R3m phase of InGaZnO4 with lead impurities occupying 6.25% of the indium lattice sites (7.7×10²⁰ per cm³), gallium and zinc occupying different crystal layers, neutral dopant superlattice, r2SCAN cell parameters of the undoped host, SOC excluded by DFT-r2SCAN (remark: not checked against measurements; its carriers are neither clearly free nor bound) → mean energy of the minority-spin Pb s level in the conduction band (above the valence band edge) 1.89 eV, bottom of the minority-spin Pb s level in the conduction band (above the valence band edge) 1.78 eV, top of the minority-spin Pb s level in the conduction band (above the valence band edge) 1.97 eV, filling of the minority-spin Pb s level in the conduction band 0.0 %, share on Pb of the minority-spin Pb s level in the conduction band 30 %
InGaZnO4:Pb (R3m, 11.1% substitution on the Ga site, [Pb] = 1.4×10²¹ cm⁻³), gallium and zinc occupying different crystal layers, neutral dopant superlattice, r2SCAN cell parameters of the undoped host, SOC excluded by LAK on r²SCAN geometries (remark: not checked against measurements; its carriers are neither clearly free nor bound) → mean energy of the minority-spin Pb s level in the conduction band (above the valence band edge) 2.14 eV, bottom of the minority-spin Pb s level in the conduction band (above the valence band edge) 1.97 eV, top of the minority-spin Pb s level in the conduction band (above the valence band edge) 2.27 eV, filling of the minority-spin Pb s level in the conduction band 0.0 %, share on Pb of the minority-spin Pb s level in the conduction band 31 %